Calculated properties

CH on N-precovered Rh(111) (4.0 N/nm²), 1.01 nm² cell by rev-vdW-DF2 -> shortest C–Rh bond length between adsorbate and surface 1.97 Å, internal C-H bond length of the adsorbate 1.10 Å